Within r²SCAN+rVV10, a substrate-free TiO2 film (tetragonal rutile, P42/mnm) with (100) orientation and 6 layers of cations (2×2 supercell, on each face 1 × (3 O → 2 N) per 54 Å²) (remark: not checked against measurements) is found to have an effective coordination number in cation layer 1 (counted from the face with the higher vacuum level) of 4.2, an effective coordination number in cation layer 2 (counted from the face with the higher vacuum level) of 5.2, an effective coordination number in cation layer 3 (counted from the face with the higher vacuum level) of 5.9, an effective coordination number in cation layer 4 (counted from the face with the higher vacuum level) of 5.7, an effective coordination number in cation layer 5 (counted from the face with the higher vacuum level) of 5.3 and an effective coordination number in cation layer 6 (counted from the face with the higher vacuum level) of 4.2. the second transition state in the aqueous cleavage of the Si-Si bond of Si(SiH3)3-SiH3 (a cluster model of silicon) by NH2O⁻ (3 further explicit waters, etchant at 1 mol/L, associative path; at this point: Si-Si breaks) was studied in B3LYP-D4/C-PCM, where its Si-Si distance (bond to the leaving group) equals 3.498 Å and its magnitude of the imaginary frequency equals 119 cm-1. the decomposition of WO2Cl2* to WOCl2* + O* over silicon-terminated tetragonal WSi2(112) with preadsorbed chlorine (8.0 atoms/nm²) (cell cross-section 1.24 nm^2) was studied in RPBE//rev-vdW-DF2 (remark: the layer has a lower arrangement that the search missed; the surface itself rearranges; the layer rearranges into a higher form than its reference, and a lower one may exist; may include a further rebuilding of the surface), where its energy of the transition state relative to the gas-phase reactant equals 2.86 eV and its energy of the transition state less that on the clean surface, both relative to the gas equals 3.14 eV. An O atom (bonded to 3 Ga; 3.70 Å from the defect) at interstitial H (charge +1; as a hydroxyl; nearest metals Ga at 2.4 Å, Ga at 2.6 Å, Ga at 2.7 Å, In at 2.8 Å and In at 2.9 Å) in amorphous ternary oxide containing indium and gallium in a mole ratio of 1 to 5 was studied in DFT (r2SCAN) (remark: such values missed their lab check; a learned potential made the glass), where its quadrupole coupling C_Q of ¹⁷O equals 5.36 MHz and its field-gradient asymmetry η equals 0.25. Within HSE06 ΔSCF on r²SCAN+rVV10 geometries, a C atom (in C2H3O2, which has no bond to the surface; bonded to 3 H and C) of reacted acetic acid (split into C2H3O2 (with no bond to the surface) and H (on N)) on NH2/H-terminated GaN(10-10) (one NH2 on each top-layer Ga, one H on each top-layer N) (surface coverage 1.01 nm⁻²) (remark: not checked against measurements; other products may be lower) is found to have a core-level C 1s binding-energy shift (relative to C bonded to 3 H and C in gaseous AcOH) of -2.38 eV. cyclo[CH(CH3)CH2CH2CH2CH2] adsorbed on Rh(100) was studied in rev-vdW-DF2, where its shortest bond from adsorbate H to surface Rh equals 2.01 Å, its longest C-C bond length within the adsorbate equals 1.55 Å and its C-H bond length within the adsorbate equals 1.14 Å. Within HISS, missing O atom near the interface of amorphous ZrO2 with amorphous SiO2 (5.7 Å from interface 2 in a-ZrO2, coordinated by 3 Zr) (remark: one site in one model; a lower structure may be missing; the same calculation in HSE06 missed its lab check) is found to have an effective correlation energy U (charge +1) of 0.22 eV. The nitrogen-sulfur pair (N(O)–S(O)) in wurtzite ZnO (No. 186) (lowest-energy configuration for each charge state) was studied in hybrid DFT (HSE06) (remark: its two charges lie on unlike sites or axes; not checked against measurements), where its transition level above the valence band top at a hydrostatic volume change of -1.5% (+1/0) equals 0.941 eV, its transition level above the valence band top at a hydrostatic volume change of +1.5% (+1/0) equals 1.009 eV, its transition level above the valence band top at -2% biaxial strain in the (001) plane (+1/0) equals 1.143 eV, its transition level above the valence band top at +2% biaxial strain in the (001) plane (+1/0) equals 0.878 eV, its transition level above the valence band top at -1% strain under uniaxial stress along [100] in the most favourable orientation (+1/0) equals 1.059 eV and its transition level above the valence band top at +1% strain under uniaxial stress along [100] in the most favourable orientation (+1/0) equals 0.995 eV. Within optB88-vdW//rev-vdW-DF2, the reaction Ni(EtCp)2* → Ni(EtCp)* + (EtCp)* on Ni/Si-terminated NiSi(111) precovered with 1.3 (EtCp) per nm² (cell cross-section 1.54 nm^2) (remark: the same calculation in rev-vdW-DF2 missed its lab check on clean surfaces' barriers; DFT didn't follow the whole path) is found to have an activation barrier from the adsorbed reactant of 1.35 eV and a reverse activation barrier from the separately adsorbed products of 3.70 eV. an O vacancy near the a-Al2O3/SnO(001) interface (6.0 Å into the amorphous Al2O3 from interface 1, total charge 0, reaction: the O vacancy + H2 → 2 H on its cations) was studied in r²SCAN+rVV10 + transition-state theory with a kT/h prefactor (remark: one path at one site in one model; not checked against measurements), where its log10 of the zero-point-corrected forward rate per second (at 125 °C) equals 6.2, its log10 of the zero-point-corrected forward rate per second (at 400 °C) equals 9.2, its log10 of the zero-point-corrected reverse rate per second (at 125 °C) equals -12.2 and its log10 of the zero-point-corrected reverse rate per second (at 400 °C) equals -1.7. an excess chlorine atom in a-Ta4N (in one cell, at the highest saddle of the easiest endless path, with nearby atoms Ta 2.30, Ta 2.30, Ta 2.41, Ta 2.51, Ta 2.79, Ta 2.80 Å away) was studied in DFT (r2SCAN) (remark: a learned potential made the glass), where its Bader charge of Cl equals -1.07 e, its rough partial volume of Cl equals 18.8 Å³ and its largest displacement of a host atom (one of Ta) equals 0.84 Å. Within RPBE on r²SCAN geometries, substitutional Be on the Ir site in amorphous Ir45Ta55 (mean of the per-site values) (remark: not checked against measurements; a learned potential made the glass; only 2 sites gave a value; sites were chosen for an easy hop of the host's atom) is found to have a binding energy to a neighbouring Ir vacancy (positive if they attract) of -0.10 eV and a barrier to hop into a neighbouring Ir vacancy of 1.22 eV. Within PBE0-D3(BJ)/SMD//B3LYP-D4, H3PO4 attack on a Sn(OH)3-OSn(OH)3 cluster representing SnO2 with Sn–O bond rupture in aqueous medium (6 additional explicit waters, etchant concentration 1 mol/L, via initial coordination of the entering group to the metal) (remark: this method missed its lab check; the metal has fewer neighbors than in many solids, so may react far more easily than its film; the metal may hold too few waters; ωB97M-V's barriers on metals are below measured ones; forms with a further bridge, which can be much lower, were left out) is found to have a Gibbs energy barrier at 25 °C (largest rise from the reactants or any minimum reached first) of 66.0 kJ/mol and a log10 of the Eyring rate per bond in s⁻¹ (25 °C, 1 mol/L of etchant) of 1.2. 1,3-CHD* on Ru(0001) precovered with 7.9 CO nm⁻² (1.02 nm² cell, chd: 1,3-cyclohexadiene) was studied in rev-vdW-DF2, where its shortest bond from adsorbate C to surface Ru equals 2.14 Å, its shortest bond from adsorbate H to surface Ru equals 1.81 Å, its longest C-C bond length within the adsorbate equals 1.51 Å and its C-H bond length within the adsorbate equals 1.21 Å. Within RPBE on r²SCAN+rVV10 geometries, one Pb atom on free-standing monolayer 1H-WSe2 with two neighbouring empty Se columns (remark: the same calculation in r2SCAN+rVV10 missed its lab check) is found to have a binding energy (at its deepest site, against the free atom, positive if bound) of 2.40 eV, an energy relative to the free atom (at the transition state for passing through) of 0.25 eV, an energy relative to an adatom on the pristine sheet (at its deepest site) of -1.98 eV and an energy relative to an adatom on the pristine sheet (at the transition state for passing through) of 0.67 eV. The reaction O-InCl2* + H2O → O-InCl(OH)* + HCl (co-reactant's ligand exchange; following O-H* + InCl3 → O-InCl2* + HCl; the grafted In is bonded to one O and two OH of the surface) on hydroxylated (010) surface of β-Ga2O3 with terminal and bridging OH densities of 5.8 and 5.8 nm⁻², respectively (periodic surface cell, 1.37 nm²) was studied in ωB97M-V//r²SCAN+rVV10 (remark: r2SCAN+rVV10 missed its lab check on barriers; the barrier may be largely the molecule's release from another site), where its activation barrier (from the adsorbed state) equals 1.20 eV, its transition-state energy (relative to the separated reactants) equals 0.37 eV, its reverse barrier (from the adsorbed products) equals 0.19 eV and its overall barrier (largest rise from any state to a later one, desorption included) equals 1.24 eV.